an adlayer of C2H4 on Ir(100) (1.19 nm² cell) was studied in rev-vdW-DF2, where its work function (0.8 per nm²) equals 5.41 eV, its mean Bader charge per adsorbate (0.8 per nm²) equals -0.08 e, its work function (1.7 per nm²) equals 5.09 eV, its mean Bader charge per adsorbate (1.7 per nm²) equals -0.11 e, its work function (2.5 per nm²) equals 4.85 eV and its mean Bader charge per adsorbate (2.5 per nm²) equals -0.13 e. The etch step (*N)2(*NH)SiF + HF(g) → (*N)(*NH)SiF2 + *NH (HF breaking the Si-N back bond (to *N), with a neighbouring group of the surface as the proton's relay) on non-crystalline Si3N4 with surface concentrations [NH2] = 4.3 nm⁻² and [NH] = 4.3 nm⁻² (site: Si, initial bonds: F 1.61 Å, N 1.70 Å, N 1.78 Å, N 1.82 Å, bond broken: 1.82 Å, cell area: 1.16 nm²) was studied in HSE06-D3(BJ)//r²SCAN+rVV10 (remark: r2SCAN+rVV10 missed its lab check on barriers; its edge-sharing tetrahedra may be unusually reactive; one patch of a glass that a learned potential made; one site of one small amorphous model; the surface is metastable, as it has a lower form), where its activation barrier (from an intermediate) equals 1.07 eV, its transition-state energy (relative to the separated reactants) equals 0.38 eV and its reverse barrier equals 2.45 eV. Within r²SCAN+rVV10, the reaction Ni(NMe2)* + F* + Ga(NMe2)3(g) → Ni(NMe2)2* + GaF(NMe2)2(g) at a top Ni atom (originally bonded to 5 F) on NiF2(110) surface (1.20 nm² surface cell) (remark: not checked against measurements) is found to have a reaction energy of the ligand's uptake of 0.73 eV. Within HSE06 + a hydrogenic model with r²SCAN's band mass, Ag in an interstitial position in InSb-I (remark: an unsure finite-size correction; a lower state may be missing; spin-orbit coupling matters here, and is left out; less sure for a partly filled d or f shell; this method missed its lab check) is found to have a transition level above valence band (+1/0) of 0.36 eV and a transition level below conduction band (+1/0) of 0.00 eV.